First-principles data

Crystal & Space group & Method & Remark & Theoretical E$_{CBM}$ − E$_{VBM}$ over the mesh k-points only (may exceed the true E$_g$, taken as 0 if below 0.1 eV) [eV] \\
\hline
Cu$_3$Na$_8$O$_{10}$V$_2$ & No. 8 & PBE+U & - & 0.16 \\
Y11Co4In9 & Cmmm & PBE & - & 0.00 \\
BCoFe$_2$O$_5$ & No. 2 & PBE+U & - & 1.74 \\
Fe$_5$La$_3$O$_{14}$Zr & No. 150 & PBE+U & - & 2.92 \\
Sm2Ni2Cd & P4/mbm & PBE & 4f levels left out & 0.00 \\
InZn4VO7 & P63/mmc & PBE+U & - & 0.11 \\
Bi$_4$NiPd$_2$Sr$_2$ & No. 139 & PBE & - & 0.00 \\
CoIn$_{14}$Mn$_6$Tm$_9$ & No. 225 & PBE & 4f levels left out & 0.00 \\
Eu2Co12P7 & P-6 & PBE+U & - & 0.00 \\
Ni$_2$PPt$_6$Sm$_2$ & No. 38 & PBE & 4f levels left out & 0.00 \\
LiAgNiF4 & P4122 & PBE+U & - & 2.11 \\
CrMnO$_6$Sb & No. 102 & PBE+U & - & 0.71 \\
F$_6$FeMgTl$_2$ & No. 65 & PBE+U & - & 3.20 \\
Ag$_2$F$_7$FeSc & No. 74 & r²SCAN & - & 0.00 \\
WOsFeB2 & Pnnm & PBE & - & 0.00 \\
ErGeNi$_2$ & No. 62 & PBE & 4f levels left out & 0.00 \\
CLaMn$_4$ & No. 38 & PBE & - & 0.00 \\
FeO$_4$Rb$_6$ & No. 186 & PBE+U & - & 0.65 \\
CoCs$_2$O$_4$Zn$_2$ & No. 15 & r²SCAN & - & 1.39 \\
LaO$_4$RbV & No. 129 & PBE+U & - & 1.97 \\
Cu$_3$F$_{12}$K$_4$Mn & No. 65 & r²SCAN & - & 0.00 \\
As$_2$NiO$_4$ & No. 135 & PBE+U & - & 2.78 \\
GdSmFe4Co13 & R3m & PBE+U & 4f levels left out & 0.00 \\
Rb2MgFeF6 & R-3m & PBE+U & - & 3.82 \\
CaNdCoO4 & Cmcm & r²SCAN & 4f levels left out & 0.34 \\
B$_2$CoFO$_4$ & No. 145 & PBE+U & - & 0.35 \\
Ge$_2$Mn$_6$Sn$_4$Zr & No. 191 & PBE & - & 0.00 \\
Co$_3$KSn$_3$ & No. 59 & PBE & - & 0.00 \\
CoF$_8$Li$_2$Na$_3$ & No. 166 & r²SCAN & - & 1.07 \\
BiO$_8$Tl$_2$V$_3$ & No. 12 & PBE+U & - & 0.57 \\
GaLi$_2$O$_8$V$_3$ & No. 13 & r²SCAN & - & 0.00 \\
Cs2CuMn3F12 & R-3m & PBE+U & - & 0.00 \\